Simulation summary

Calculations on MgGeO2(OH)2 [P21] with HSE06+D3 yield a V/N of 7.7 A^3/atom.

Calculations on LiNdBe2F8 [P21] with DFT (r2SCAN) yield a V/N of 12.2 A^3/atom.

With r2SCAN+U, we obtain for MnFeSc2O6 [Pmn21] a V/N of 11.1 A^3/atom.

Calculations on GeTa2Te6 [P1] with r2SCAN+rVV10 yield a V/N of 28.5 A^3/atom.

With DFT (r2SCAN), we obtain for Tl4SiO4 [P42/n] a V/N of 20.4 A^3/atom.

With r2SCAN+rVV10, we obtain for IrTaNbO7 [Cc] a V/N of 11.4 A^3/atom.

Calculations on Fe3O2F4 [P42/mnm] with DFT (r2SCAN) yield a V/N of 11.1 A^3/atom.

With r2SCAN+rVV10, we obtain for CdZn2TeSe2 [Imm2] a V/N of 26.1 A^3/atom.

Calculations on Sr3YFeN4 [P-6c2] with DFT (r2SCAN) yield a V/N of 22.3 A^3/atom.

Calculations on Li2Cu2O3 [Ama2] with DFT (r2SCAN) yield a V/N of 9.6 A^3/atom.

Calculations on Y4Cu3WO12 [P21212] with r2SCAN+U yield a V/N of 12.9 A^3/atom.

With DFT (r2SCAN), we obtain for Be4Ge5Sb6Te [F-43m] a V/N of 24.7 A^3/atom.